excess nitrogen atom in a-Ru37Ta37N26, ensemble average over cells, strongest binding site half occupied when equilibrated with ideal N2 gas; DFT (r2SCAN) (remark: not checked against measurements; a learned potential made the glass); log10 of the gas pressure in bar (25 °C): -34.0; log10 of the gas pressure in bar (100 °C): -25.3; log10 of the gas pressure in bar (400 °C): -10.0
baddeleyite-type HfO2, oxygen–tungsten complex (O_i–W_Hf), charge +1, spin 1/2, about C1 symmetry, nucleus: O with 3 Hf at 2.03 to 2.17 Å, 2.58 Å from the atom with the most spin; hybrid DFT (HSE06) (remark: this charge is never the stable one; the sign means little, as η is near 1); quadrupole coupling eQVzz/h of ¹⁷O: 0.95 MHz; field-gradient asymmetry η: 0.95
AlSb (F-43m), Hf on Al's site, charge +1, no free-carrier scattering, 1e20 defects/cm³; PBEsol (partly with r2SCAN force constants) + T-matrix and Boltzmann transport (remark: the same calculation in r2SCAN missed its lab check on dopants that give free carriers; the defect's scattering is probably a little low); mean phonon-defect scattering rate (0.5 THz): 0.42 ns⁻¹; mean phonon-defect scattering rate (1 THz): 27 ns⁻¹; mean phonon-defect scattering rate (1.5 THz): 120 ns⁻¹; mean phonon-defect scattering rate (2 THz): 69 ns⁻¹; mean phonon-defect scattering rate (3 THz): 18 ns⁻¹
tetragonal SrTiO3 (I4/mcm, tetragonal), copper incorporated on the titanium sublattice, μ_tot(q = +2) = 1 μB, μ_tot(q = +1) = 0 μB; DD-r2SCAN (remark: a lower electronic state was found; depends on the cell's size; may include a distortion of the host itself; such barriers missed their lab check, and real ones can be far lower); classical capture barrier from the configuration-coordinate curves (electron capture at charge +2): 0.46 eV
amorphous In-Ga oxide (In:Ga = 2:1), In atom (bonded to 6 O; 3.79 Å from the defect) at an O vacancy holding two H (charge 0; as two H on metals; the missing O was bonded to 1 In and 2 Ga; nearest metals Ga at 1.9 Å, Ga at 2.0 Å, In at 2.5 Å, In at 3.1 Å and In at 3.3 Å); DFT (r2SCAN) (remark: not checked against measurements; a learned potential made the glass; with the core hole its sign may differ); initial-state In 1s binding-energy shift (relative to its element's mean in the defect-free film): 0.06 eV; initial-state In 1s binding-energy shift (relative to the same atom without the defect): -0.03 eV
InF3(01-12) slab, ligand transfer F* + HCOOH → HCOO* + HF, which hands HCOO to a top In atom (originally bonded to 6 F), simulation cell with a 1.17 nm² cross-section parallel to the surface; r2SCAN+rVV10 (remark: not checked against measurements; the product has a lower form); reaction energy (from the separated reactants to the separated products): 0.06 eV; desorption energy of the gaseous product: 0.51 eV
N2H4 adsorbed on (10-15)-oriented ruthenium after prior adsorption of 1.8 C₅H₅ groups per nm², simulation cell of 1.69 nm² in the surface plane; optB88-vdW//rev-vdW-DF2 (remark: the same calculation in rev-vdW-DF2 missed its lab check on clean surfaces); adsorption energy (negative if bound): -1.66 eV
MeOH adsorbed on AlN(0001), with OH on three in four of the top Al atoms and H2O on the rest, molecular adsorbate, areal density 1.00 nm⁻²; r2SCAN+rVV10 (remark: not checked against measurements; the slab has an unscreened polarization field; the surface is metastable, as it has a lower form); adsorption energy (negative if bound): -0.80 eV
gallium zinc oxide (amorphous, 5 Ga per 1 Zn), Ga atom (bonded to 4 O at 1.80 to 1.90 Å) (the higher in coupling of 2 such), defect-free quenched configuration #3; LAK on r2SCAN geometries (remark: such values missed their lab check; a learned potential made the glass); quadrupole coupling C_Q of ⁷¹Ga: 17.7 MHz
bare Ge(100), with buckled dimers (p(2×2)), Cl atom (in Cl3Ti; bonded to Ti; Cl-Ti 2.17 Å) of the adsorbed product of the step TiCl4 → TiCl3* + Cl*, coverage 0.78 per nm²; r2SCAN ΔSCF on r2SCAN+rVV10 geometries (remark: its lab check passed, but had no case like this; the product may have lower forms; less sure, as electrons probably drifted into a level that the hole pulls down); core-level Cl 2p3/2 binding energy (from the vacuum level of the adsorbate-free surface, calibrated to one measured line): 203.47 eV
wz-ZnS with a cation-site Mg concentration of 25%, zero pressure, one Zn36Mg12S48 SQS; hybrid DFT (HSE06) (remark: this method missed its lab check); theoretical band gap (counting any defect levels): 3.61 eV
melt-quenched amorphous InGaZnO4 (quench rate 270 K/ps), hydroxyl's O at interstitial H (charge -1; with two electrons trapped on metals); r2SCAN ΔSCF (remark: a learned potential made the glass; without the cell's charged background, about 0.2 eV higher per unit of positive charge; some sites may ionize in a larger cell; some sites aren't minima in HSE06; most sites include a lasting rearrangement of the glass; most sites are probably less stable than at charge +1); core-level O 1s binding-energy shift (relative to its element's mean in the defect-free film, mean over 34 sites): 1.17 eV; core-level O 1s binding-energy shift (relative to its element's mean in the defect-free film, lowest of 34 sites): 0.00 eV; core-level O 1s binding-energy shift (relative to its element's mean in the defect-free film, highest of 34 sites): 2.09 eV; core-level O 1s binding-energy shift (relative to its element's mean in the defect-free film, mean over the 6 sites where it's bonded to 2 In and 1 Zn): 0.94 eV
InSb (F-43m) with As on 3.12% of the Sb sites (4.5×10²⁰ cm⁻³), periodic array of neutral dopants, at the undoped r2SCAN+rVV10 lattice, site symmetry -43m; DFT (r2SCAN) (remark: not checked against measurements); mean nearest-neighbor distance of As: 2.683 Å; displacement of As from the lattice site: 0.00 Å; mean nearest-neighbor distance of the replaced atom in the undoped host: 2.824 Å
gaseous MnMe, name: methylmanganese; binary-encounter-Bethe (BEB) theory on G0W0 levels//ωB97X-D3(BJ) (remark: not checked against measurements; a ground state's spin is unsure); peak total electron-impact ionization cross section: 7.63 Å²; electron energy at the peak of the ionization cross section: 70 eV
rutile SnO2 (P4_2/mnm, tetragonal), zinc–fluorine complex (Zn_Sn–F_O), charge 0, spin 1/2, about Cs symmetry, nucleus: Sn with 6 O at 2.01 to 2.14 Å, 2.14 Å from the atom with the most spin; hybrid DFT (HSE06) (remark: the isotropic part lacks core polarization); principal ¹¹⁹Sn hyperfine value (smallest in size): 137 MHz; principal ¹¹⁹Sn hyperfine value (middle in size): 140 MHz; principal ¹¹⁹Sn hyperfine value (largest in size): 155 MHz
otherwise H-covered Si(001)-2×1, band of the scissor of SiH2 bonded to Cl and Ge (one mode per cell) at the reacting site after the step SiH2Cl2(g) → SiH2Cl* + Cl* (at neighbouring atoms of two dimers in one row (bare Ge and bare Ge)), 2.4 nm² cell; r2SCAN+rVV10 (remark: not checked against measurements; the product may have lower forms); infrared intensity (per cell, field normal to the surface): 8.4 km/mol